Relaxed structures from a DFT study of these cases, among others:
- the reaction 1/2 F2(g) → F(surface) on initially bare Ru(0001), after adsorbing 1.3 F per nm²
- the reaction F(g) → F(surface) on initially bare Ru(0001), after adsorbing 1.3 F per nm²
- the reaction HF(g) → F(surface) + 1/2 H2(g) on initially bare Ru(0001), after adsorbing 1.3 F per nm²
- the removal of one surface atom as Ru(g) on initially bare Ru(0001), after adsorbing 1.3 F per nm²
- the removal of one surface atom as Ru(g) on bare Ru(0001)
- the reaction 1/2 F2(g) → F(surface) on initially bare Ru(0001), after adsorbing 4.0 F per nm²
- the reaction F(g) → F(surface) on initially bare Ru(0001), after adsorbing 4.0 F per nm²
- the reaction HF(g) → F(surface) + 1/2 H2(g) on initially bare Ru(0001), after adsorbing 4.0 F per nm²

They can include metastable forms and reference structures, such as a clean host or a free molecule. Learned potentials proposed many of the starting structures, and made any amorphous part.

The surface at one coverage (FRu60), relaxed in r2SCAN+rVV10 with the first 24 atoms held:
61
Lattice="9.3427 0 0 -4.6713 8.091 0 0 0 28" pbc="T T F"
Ru 3.114 0 2
Ru 7.786 0 2
Ru 0.779 1.349 2
Ru 5.45 1.349 2
Ru -1.557 2.697 2
Ru 3.114 2.697 2
Ru 0.779 4.045 2
Ru 5.45 4.045 2
Ru -1.557 5.394 2
Ru 3.114 5.394 2
Ru -3.893 6.742 2
Ru 0.779 6.742 2
Ru 1.557 0 4.126
Ru 6.229 0 4.126
Ru -0.779 1.349 4.126
Ru 3.893 1.349 4.126
Ru 1.557 2.697 4.126
Ru 6.229 2.697 4.126
Ru -0.779 4.045 4.126
Ru 3.893 4.045 4.126
Ru -3.114 5.394 4.126
Ru 1.557 5.394 4.126
Ru -0.779 6.742 4.126
Ru 3.893 6.742 4.126
Ru 7.787 0.001 6.249
Ru -1.555 2.695 6.249
Ru 5.447 4.044 6.249
Ru -1.557 5.396 6.25
Ru 3.114 5.391 6.249
Ru 0.776 6.743 6.249
Ru 0.776 1.348 6.257
Ru 5.45 1.348 6.254
Ru 3.115 2.699 6.257
Ru 0.778 4.045 6.254
Ru -3.893 6.742 6.254
Ru -1.556 8.088 6.257
Ru 6.232 0 8.396
Ru 3.899 1.349 8.389
Ru 8.563 1.349 8.412
Ru 1.554 2.703 8.389
Ru 6.231 2.697 8.396
Ru -0.78 4.048 8.396
Ru 3.894 4.047 8.412
Ru 1.556 5.397 8.396
Ru 6.227 5.392 8.396
Ru -0.778 6.741 8.412
Ru 3.892 6.74 8.396
Ru -3.117 8.086 8.388
Ru 5.483 1.35 10.44
Ru -1.564 2.71 10.447
Ru 5.465 4.045 10.447
Ru 0.763 4.074 10.44
Ru -1.565 5.382 10.447
Ru 3.107 5.406 10.447
Ru 0.794 6.743 10.447
Ru 5.434 6.715 10.439
Ru 3.108 8.079 10.447
Ru 3.11 0.007 10.451
Ru 0.787 1.349 10.451
Ru 3.11 2.689 10.451
F 2.336 1.35 12.08

The surface at one coverage (F3Ru60), relaxed in r2SCAN+rVV10 with the first 24 atoms held:
63
Lattice="9.3427 0 0 -4.6713 8.091 0 0 0 28" pbc="T T F"
Ru 3.114 0 2
Ru 7.786 0 2
Ru 0.779 1.349 2
Ru 5.45 1.349 2
Ru -1.557 2.697 2
Ru 3.114 2.697 2
Ru 0.779 4.045 2
Ru 5.45 4.045 2
Ru -1.557 5.394 2
Ru 3.114 5.394 2
Ru -3.893 6.742 2
Ru 0.779 6.742 2
Ru 1.557 0 4.126
Ru 6.229 0 4.126
Ru -0.779 1.349 4.126
Ru 3.893 1.349 4.126
Ru 1.557 2.697 4.126
Ru 6.229 2.697 4.126
Ru -0.779 4.045 4.126
Ru 3.893 4.045 4.126
Ru -3.114 5.394 4.126
Ru 1.557 5.394 4.126
Ru -0.779 6.742 4.126
Ru 3.893 6.742 4.126
Ru 3.112 0 6.249
Ru 7.787 0 6.248
Ru 0.778 1.347 6.248
Ru -1.556 2.695 6.249
Ru 3.115 5.396 6.249
Ru -3.894 6.744 6.248
Ru 5.449 1.351 6.253
Ru 3.116 2.697 6.254
Ru 0.777 4.047 6.253
Ru 5.449 4.043 6.253
Ru -1.555 5.394 6.253
Ru 0.777 6.74 6.253
Ru 1.555 0 8.414
Ru 6.235 0 8.39
Ru -0.777 1.346 8.413
Ru 3.889 1.351 8.404
Ru 1.554 2.692 8.39
Ru 6.229 2.692 8.403
Ru -0.774 4.043 8.403
Ru 3.898 4.048 8.403
Ru -3.117 5.4 8.39
Ru 1.557 5.399 8.403
Ru -0.783 6.74 8.403
Ru 3.895 6.745 8.413
Ru 7.804 0.001 10.445
Ru 0.77 1.333 10.444
Ru 5.449 1.318 10.441
Ru 3.089 2.716 10.44
Ru 0.808 4.033 10.44
Ru 5.479 4.059 10.44
Ru -1.583 5.377 10.44
Ru 3.118 5.4 10.45
Ru -3.901 6.759 10.444
Ru 0.777 6.774 10.44
Ru 3.107 -0.001 10.451
Ru -1.554 2.69 10.451
F 2.322 4.022 12.077
F 6.994 4.066 12.077
F 0.024 8.089 12.076

The surface at one coverage (F4Ru60), relaxed in r2SCAN+rVV10 with the first 24 atoms held:
64
Lattice="9.3427 0 0 -4.6713 8.091 0 0 0 28" pbc="T T F"
Ru 3.114 0 2
Ru 7.786 0 2
Ru 0.779 1.349 2
Ru 5.45 1.349 2
Ru -1.557 2.697 2
Ru 3.114 2.697 2
Ru 0.779 4.045 2
Ru 5.45 4.045 2
Ru -1.557 5.394 2
Ru 3.114 5.394 2
Ru -3.893 6.742 2
Ru 0.779 6.742 2
Ru 1.557 0 4.126
Ru 6.229 0 4.126
Ru -0.779 1.349 4.126
Ru 3.893 1.349 4.126
Ru 1.557 2.697 4.126
Ru 6.229 2.697 4.126
Ru -0.779 4.045 4.126
Ru 3.893 4.045 4.126
Ru -3.114 5.394 4.126
Ru 1.557 5.394 4.126
Ru -0.779 6.742 4.126
Ru 3.893 6.742 4.126
Ru 0.783 1.355 6.247
Ru 3.104 2.698 6.249
Ru 0.782 4.04 6.249
Ru 5.449 4.054 6.244
Ru -1.563 5.398 6.244
Ru 0.78 6.748 6.245
Ru 7.783 0.006 6.252
Ru 5.457 1.346 6.256
Ru 7.784 2.695 6.256
Ru 3.11 5.391 6.259
Ru -3.889 6.734 6.258
Ru -1.552 8.083 6.257
Ru 1.567 0.001 8.393
Ru 6.223 0.004 8.433
Ru 3.889 1.346 8.389
Ru -0.782 1.355 8.408
Ru 1.565 2.703 8.437
Ru 6.233 2.701 8.395
Ru 3.895 4.05 8.398
Ru -0.778 4.055 8.368
Ru -3.11 5.401 8.44
Ru 1.555 5.389 8.393
Ru -0.781 6.747 8.416
Ru 3.897 6.736 8.386
Ru 7.819 0.024 10.423
Ru 0.8 1.304 10.44
Ru 5.425 1.391 10.443
Ru -1.549 2.735 10.434
Ru 3.142 2.683 10.444
Ru 5.41 4.034 10.436
Ru 0.739 4.052 10.437
Ru 3.074 5.42 10.444
Ru -3.893 6.778 10.45
Ru -1.537 8.082 10.432
Ru -1.54 5.394 10.459
Ru 0.804 6.747 10.459
F 0.064 0.003 12.081
F 4.683 2.708 12.085
F -0.793 4.059 12.073
F 2.111 6.311 12.123

The surface at one coverage (F4Ru60), relaxed in r2SCAN+rVV10 with the first 24 atoms held:
64
Lattice="9.3427 0 0 -4.6713 8.091 0 0 0 28" pbc="T T F"
Ru 3.114 0 2
Ru 7.786 0 2
Ru 0.779 1.349 2
Ru 5.45 1.349 2
Ru -1.557 2.697 2
Ru 3.114 2.697 2
Ru 0.779 4.045 2
Ru 5.45 4.045 2
Ru -1.557 5.394 2
Ru 3.114 5.394 2
Ru -3.893 6.742 2
Ru 0.779 6.742 2
Ru 1.557 0 4.126
Ru 6.229 0 4.126
Ru -0.779 1.349 4.126
Ru 3.893 1.349 4.126
Ru 1.557 2.697 4.126
Ru 6.229 2.697 4.126
Ru -0.779 4.045 4.126
Ru 3.893 4.045 4.126
Ru -3.114 5.394 4.126
Ru 1.557 5.394 4.126
Ru -0.779 6.742 4.126
Ru 3.893 6.742 4.126
Ru 3.115 0.001 6.25
Ru 7.786 0.001 6.25
Ru 0.779 1.348 6.25
Ru 5.45 1.348 6.25
Ru -1.557 2.697 6.25
Ru 3.114 2.697 6.25
Ru 0.779 4.046 6.25
Ru 5.45 4.046 6.25
Ru -1.557 5.394 6.25
Ru 3.114 5.394 6.25
Ru -3.893 6.742 6.25
Ru 0.778 6.742 6.25
Ru 1.555 0.005 8.402
Ru 6.226 0.005 8.402
Ru 3.891 1.345 8.402
Ru 8.562 1.345 8.402
Ru 1.562 2.697 8.402
Ru 6.234 2.697 8.402
Ru -0.781 4.05 8.402
Ru 3.89 4.05 8.402
Ru 1.555 5.39 8.402
Ru 6.226 5.39 8.402
Ru -0.773 6.743 8.402
Ru 3.898 6.743 8.402
Ru 0.768 1.368 10.441
Ru 5.439 1.368 10.441
Ru -1.535 2.698 10.441
Ru 3.137 2.698 10.441
Ru 0.767 4.026 10.441
Ru 5.439 4.026 10.441
Ru -1.568 5.414 10.441
Ru 3.103 5.414 10.441
Ru -3.87 6.743 10.441
Ru 0.801 6.743 10.441
Ru -1.568 8.072 10.441
Ru 3.103 8.072 10.441
F -0.001 2.696 12.075
F 4.67 2.695 12.075
F -2.336 6.741 12.075
F 2.335 6.74 12.075

The surface at one coverage (F6Ru60), relaxed in r2SCAN+rVV10 with the first 24 atoms held:
66
Lattice="9.3427 0 0 -4.6713 8.091 0 0 0 28" pbc="T T F"
Ru 3.114 0 2
Ru 7.786 0 2
Ru 0.779 1.349 2
Ru 5.45 1.349 2
Ru -1.557 2.697 2
Ru 3.114 2.697 2
Ru 0.779 4.045 2
Ru 5.45 4.045 2
Ru -1.557 5.394 2
Ru 3.114 5.394 2
Ru -3.893 6.742 2
Ru 0.779 6.742 2
Ru 1.557 0 4.126
Ru 6.229 0 4.126
Ru -0.779 1.349 4.126
Ru 3.893 1.349 4.126
Ru 1.557 2.697 4.126
Ru 6.229 2.697 4.126
Ru -0.779 4.045 4.126
Ru 3.893 4.045 4.126
Ru -3.114 5.394 4.126
Ru 1.557 5.394 4.126
Ru -0.779 6.742 4.126
Ru 3.893 6.742 4.126
Ru 3.12 2.688 6.25
Ru 3.119 0.005 6.254
Ru 0.776 1.35 6.254
Ru 5.44 1.344 6.256
Ru -1.549 2.7 6.256
Ru 0.773 4.045 6.261
Ru 5.449 4.045 6.259
Ru -1.549 5.39 6.256
Ru 3.12 5.402 6.25
Ru 0.776 6.74 6.255
Ru 5.44 6.746 6.256
Ru 3.119 8.085 6.254
Ru 1.557 0.007 8.394
Ru -0.772 1.344 8.411
Ru 3.896 1.35 8.431
Ru 1.562 2.689 8.396
Ru 6.22 2.692 8.395
Ru -0.776 4.045 8.44
Ru 3.893 4.045 8.4
Ru 1.562 5.403 8.396
Ru 6.22 5.399 8.396
Ru -0.772 6.747 8.412
Ru 3.896 6.741 8.431
Ru 1.558 8.085 8.394
Ru 7.756 0.025 10.438
Ru 5.485 1.338 10.442
Ru 0.786 1.359 10.445
Ru 3.127 2.729 10.436
Ru 7.765 2.685 10.431
Ru 0.849 4.046 10.425
Ru 5.478 4.046 10.444
Ru -1.578 5.407 10.43
Ru 3.129 5.361 10.436
Ru 0.786 6.733 10.445
Ru -3.858 6.753 10.441
Ru -1.586 8.065 10.438
F 6.9 1.16 12.066
F 2.346 4.043 12.053
F 6.847 4.041 12.055
F -2.439 6.923 12.065
F 0.777 1.432 12.346
F 0.772 6.659 12.345

The surface at one coverage (F6Ru60), relaxed in r2SCAN+rVV10 with the first 24 atoms held:
66
Lattice="9.3427 0 0 -4.6713 8.091 0 0 0 28" pbc="T T F"
Ru 3.114 0 2
Ru 7.786 0 2
Ru 0.779 1.349 2
Ru 5.45 1.349 2
Ru -1.557 2.697 2
Ru 3.114 2.697 2
Ru 0.779 4.045 2
Ru 5.45 4.045 2
Ru -1.557 5.394 2
Ru 3.114 5.394 2
Ru -3.893 6.742 2
Ru 0.779 6.742 2
Ru 1.557 0 4.126
Ru 6.229 0 4.126
Ru -0.779 1.349 4.126
Ru 3.893 1.349 4.126
Ru 1.557 2.697 4.126
Ru 6.229 2.697 4.126
Ru -0.779 4.045 4.126
Ru 3.893 4.045 4.126
Ru -3.114 5.394 4.126
Ru 1.557 5.394 4.126
Ru -0.779 6.742 4.126
Ru 3.893 6.742 4.126
Ru 7.78 0.003 6.245
Ru 0.774 1.355 6.24
Ru 3.114 2.703 6.246
Ru 5.449 1.34 6.252
Ru 7.783 2.691 6.265
Ru 0.784 4.043 6.262
Ru 5.451 4.047 6.25
Ru -1.556 5.394 6.257
Ru 3.121 5.391 6.254
Ru -3.891 6.742 6.252
Ru 0.777 6.744 6.253
Ru -1.558 8.09 6.252
Ru 1.551 0.015 8.379
Ru 6.236 0.013 8.415
Ru 8.558 1.344 8.409
Ru 3.894 1.352 8.389
Ru 1.566 2.699 8.409
Ru 6.228 2.688 8.409
Ru -0.774 4.034 8.413
Ru 3.884 4.045 8.411
Ru 1.568 5.39 8.409
Ru 6.219 5.395 8.414
Ru 3.893 6.745 8.389
Ru -0.773 6.754 8.416
Ru 3.054 0.006 10.432
Ru 0.756 1.387 10.423
Ru 5.456 4.062 10.424
Ru -1.544 5.387 10.425
Ru 3.149 5.44 10.447
Ru 0.766 6.746 10.425
Ru -3.862 6.793 10.43
Ru 3.098 8.043 10.449
Ru 5.394 1.347 10.451
Ru 3.163 2.693 10.452
Ru 7.769 2.668 10.497
Ru 0.821 4.063 10.467
F 6.875 3.967 12.04
F 0.113 5.445 12.039
F 4.379 2.198 12.132
F 0.019 2.427 12.084
F 2.886 6.744 12.13
F -2.625 7.241 12.114

The surface at one coverage (F9Ru60), relaxed in r2SCAN+rVV10 with the first 24 atoms held:
69
Lattice="9.3427 0 0 -4.6713 8.091 0 0 0 28" pbc="T T F"
Ru 3.114 0 2
Ru 7.786 0 2
Ru 0.779 1.349 2
Ru 5.45 1.349 2
Ru -1.557 2.697 2
Ru 3.114 2.697 2
Ru 0.779 4.045 2
Ru 5.45 4.045 2
Ru -1.557 5.394 2
Ru 3.114 5.394 2
Ru -3.893 6.742 2
Ru 0.779 6.742 2
Ru 1.557 0 4.126
Ru 6.229 0 4.126
Ru -0.779 1.349 4.126
Ru 3.893 1.349 4.126
Ru 1.557 2.697 4.126
Ru 6.229 2.697 4.126
Ru -0.779 4.045 4.126
Ru 3.893 4.045 4.126
Ru -3.114 5.394 4.126
Ru 1.557 5.394 4.126
Ru -0.779 6.742 4.126
Ru 3.893 6.742 4.126
Ru 7.786 0 6.247
Ru 3.114 2.697 6.247
Ru -1.557 5.394 6.247
Ru 3.111 0 6.259
Ru 0.78 1.346 6.259
Ru 5.451 1.351 6.26
Ru 7.783 2.697 6.259
Ru 0.78 4.048 6.26
Ru 5.451 4.043 6.259
Ru 3.111 5.394 6.259
Ru -3.891 6.745 6.26
Ru 0.78 6.74 6.259
Ru 1.557 0 8.419
Ru 6.218 0 8.404
Ru 3.898 1.34 8.405
Ru -0.773 1.359 8.404
Ru 1.547 2.697 8.404
Ru 6.229 2.697 8.419
Ru -0.774 4.037 8.405
Ru 3.898 4.056 8.404
Ru 1.557 5.394 8.419
Ru 6.218 5.394 8.404
Ru 3.898 6.734 8.405
Ru -0.773 6.753 8.404
Ru 7.786 0.001 10.427
Ru 3.114 2.698 10.427
Ru -1.557 5.395 10.427
Ru 3.134 0 10.452
Ru 5.44 1.332 10.452
Ru 0.768 1.366 10.453
Ru -1.538 2.697 10.452
Ru 0.769 4.029 10.452
Ru 5.44 4.063 10.453
Ru 3.134 5.394 10.452
Ru 5.44 6.726 10.452
Ru 0.768 6.76 10.453
F 1.558 0.004 11.968
F -0.001 2.696 12.025
F 6.229 2.701 11.968
F 1.558 5.398 11.969
F 4.671 5.393 12.025
F -0.001 8.089 12.025
F 7.785 0 12.32
F 3.114 2.697 12.32
F -1.558 5.394 12.32

The surface at one coverage (F12Ru60), relaxed in r2SCAN+rVV10 with the first 24 atoms held:
72
Lattice="9.3427 0 0 -4.6713 8.091 0 0 0 28" pbc="T T F"
Ru 3.114 0 2
Ru 7.786 0 2
Ru 0.779 1.349 2
Ru 5.45 1.349 2
Ru -1.557 2.697 2
Ru 3.114 2.697 2
Ru 0.779 4.045 2
Ru 5.45 4.045 2
Ru -1.557 5.394 2
Ru 3.114 5.394 2
Ru -3.893 6.742 2
Ru 0.779 6.742 2
Ru 1.557 0 4.126
Ru 6.229 0 4.126
Ru -0.779 1.349 4.126
Ru 3.893 1.349 4.126
Ru 1.557 2.697 4.126
Ru 6.229 2.697 4.126
Ru -0.779 4.045 4.126
Ru 3.893 4.045 4.126
Ru -3.114 5.394 4.126
Ru 1.557 5.394 4.126
Ru -0.779 6.742 4.126
Ru 3.893 6.742 4.126
Ru 3.114 0.002 6.248
Ru 7.786 0.002 6.248
Ru 0.779 1.35 6.248
Ru 5.45 1.35 6.248
Ru -1.557 2.699 6.248
Ru 3.114 2.699 6.248
Ru 0.779 4.047 6.248
Ru 5.45 4.047 6.248
Ru -1.557 5.396 6.248
Ru 3.114 5.396 6.248
Ru -3.893 6.744 6.248
Ru 0.779 6.744 6.248
Ru 1.556 0.003 8.417
Ru 6.228 0.003 8.417
Ru -0.779 1.351 8.417
Ru 3.892 1.351 8.417
Ru 1.557 2.7 8.417
Ru 6.228 2.7 8.417
Ru -0.779 4.048 8.417
Ru 3.892 4.048 8.417
Ru -3.114 5.396 8.417
Ru 1.556 5.397 8.417
Ru -0.78 6.745 8.417
Ru 3.892 6.745 8.417
Ru 3.114 0.002 10.46
Ru 7.785 0.002 10.461
Ru 0.779 1.351 10.46
Ru 5.45 1.351 10.46
Ru -1.557 2.699 10.46
Ru 3.114 2.699 10.46
Ru 0.779 4.048 10.46
Ru 5.45 4.048 10.46
Ru -1.557 5.396 10.461
Ru 3.114 5.396 10.46
Ru -3.893 6.745 10.459
Ru 0.779 6.746 10.459
F 4.668 0.003 11.998
F 9.339 0.003 11.998
F 2.332 1.351 11.998
F 7.003 1.351 11.998
F -0.004 2.7 11.998
F 4.668 2.7 11.998
F 2.332 4.048 11.998
F 7.003 4.048 11.998
F -0.004 5.397 11.998
F 4.668 5.397 11.998
F -2.34 6.745 11.998
F 2.332 6.745 11.998

The surface at one coverage (F18Ru60, net moment 4.1 μB), relaxed in r2SCAN+rVV10 with the first 24 atoms held:
78
Lattice="9.3427 0 0 -4.6713 8.091 0 0 0 28" pbc="T T F"
Ru 3.114 0 2
Ru 7.786 0 2
Ru 0.779 1.349 2
Ru 5.45 1.349 2
Ru -1.557 2.697 2
Ru 3.114 2.697 2
Ru 0.779 4.045 2
Ru 5.45 4.045 2
Ru -1.557 5.394 2
Ru 3.114 5.394 2
Ru -3.893 6.742 2
Ru 0.779 6.742 2
Ru 1.557 0 4.126
Ru 6.229 0 4.126
Ru -0.779 1.349 4.126
Ru 3.893 1.349 4.126
Ru 1.557 2.697 4.126
Ru 6.229 2.697 4.126
Ru -0.779 4.045 4.126
Ru 3.893 4.045 4.126
Ru -3.114 5.394 4.126
Ru 1.557 5.394 4.126
Ru -0.779 6.742 4.126
Ru 3.893 6.742 4.126
Ru 5.453 1.35 6.249
Ru 3.113 2.697 6.235
Ru 3.105 5.397 6.247
Ru 5.446 6.738 6.24
Ru 7.777 0.001 6.262
Ru 0.775 1.347 6.283
Ru -1.553 2.702 6.252
Ru 0.779 4.045 6.254
Ru 5.455 4.049 6.251
Ru -1.554 5.386 6.264
Ru 0.78 6.744 6.251
Ru -1.56 8.083 6.261
Ru 3.889 1.351 8.338
Ru 6.214 0.009 8.422
Ru 1.588 0.053 8.377
Ru -0.78 1.361 8.37
Ru 1.552 2.711 8.368
Ru 6.242 2.71 8.407
Ru -0.756 4.034 8.439
Ru 3.895 4.059 8.381
Ru -3.102 5.407 8.36
Ru 1.552 5.396 8.416
Ru -0.765 6.754 8.353
Ru 3.884 6.757 8.356
F 1.775 0.372 10.4
Ru 3.223 2.649 10.416
Ru 5.46 4.097 10.408
Ru -1.632 5.367 10.443
Ru 3.121 5.412 10.408
Ru 5.374 6.702 10.389
Ru 5.464 1.383 10.473
Ru -1.593 2.803 10.487
Ru 0.738 4.09 10.518
Ru 0.849 6.74 10.475
Ru 3.056 7.999 10.464
F -1.003 7.183 11.173
F -0.435 1.288 11.303
F 1.626 2.589 11.549
F 4.034 1.553 11.913
F 6.591 0.754 12.047
F 3.04 5.216 12.282
F 5.274 6.855 12.262
F 5.192 3.899 12.484
F 7.622 2.967 12.6
F 0.467 4.288 12.616
F 0.968 6.768 12.615
F -1.832 5.543 12.664
Ru 6.598 4.104 13.813
Ru -0.074 5.696 13.838
F 6.017 2.618 14.714
F 5.724 5.386 14.745
F -0.826 7.087 14.721
F 1.442 5.48 14.837
F -1.131 4.396 14.963

The surface at one coverage (F18Ru60, net moment 4.2 μB), relaxed in r2SCAN+rVV10 with the first 24 atoms held:
78
Lattice="9.3427 0 0 -4.6713 8.091 0 0 0 28" pbc="T T F"
Ru 3.114 0 2
Ru 7.786 0 2
Ru 0.779 1.349 2
Ru 5.45 1.349 2
Ru -1.557 2.697 2
Ru 3.114 2.697 2
Ru 0.779 4.045 2
Ru 5.45 4.045 2
Ru -1.557 5.394 2
Ru 3.114 5.394 2
Ru -3.893 6.742 2
Ru 0.779 6.742 2
Ru 1.557 0 4.126
Ru 6.229 0 4.126
Ru -0.779 1.349 4.126
Ru 3.893 1.349 4.126
Ru 1.557 2.697 4.126
Ru 6.229 2.697 4.126
Ru -0.779 4.045 4.126
Ru 3.893 4.045 4.126
Ru -3.114 5.394 4.126
Ru 1.557 5.394 4.126
Ru -0.779 6.742 4.126
Ru 3.893 6.742 4.126
Ru 3.113 2.688 6.235
Ru 7.782 2.695 6.238
Ru 5.455 4.045 6.244
Ru 3.1 5.398 6.23
Ru -3.893 6.747 6.247
Ru 0.781 6.749 6.247
Ru 7.77 0.001 6.274
Ru 0.775 1.345 6.284
Ru 5.454 1.342 6.266
Ru 0.777 4.047 6.253
Ru -1.553 5.393 6.256
Ru -1.555 8.088 6.275
Ru 3.899 4.06 8.335
Ru 1.596 0.051 8.395
Ru 8.569 1.337 8.386
Ru 3.901 1.359 8.376
Ru 1.575 2.696 8.364
Ru 6.214 2.693 8.404
Ru -0.755 4.007 8.388
Ru -3.104 5.383 8.354
Ru 1.554 5.408 8.395
Ru 3.878 6.741 8.363
Ru -0.754 6.752 8.386
Ru 6.183 0.015 8.484
Ru -1.563 5.43 10.341
F 1.913 0.355 10.432
Ru 3.114 2.723 10.405
Ru 7.715 2.712 10.425
Ru 5.429 4.088 10.389
Ru 3.087 5.362 10.381
Ru 5.379 6.723 10.37
Ru 0.763 4.083 10.471
Ru 0.763 6.622 10.509
Ru 3.271 8.074 10.466
Ru 5.436 1.504 10.589
F 0.241 2.161 11.062
F 4.242 0.037 11.282
F 6.756 0.494 11.976
F 4.584 7.626 12.009
F 2.731 2.537 12.207
F 3.087 5.374 12.264
F -1.676 5.859 12.326
F 5.532 4.484 12.43
F 7.625 2.859 12.492
F 0.488 4.132 12.534
F 0.858 6.582 12.7
F 5.095 2.019 12.82
Ru -0.32 5.493 13.735
Ru 6.209 3.204 13.795
F -1.754 4.403 14.64
F -1.047 6.909 14.63
F 6.893 1.884 14.855
F 4.895 3.755 14.914
F 0.925 5.018 14.962
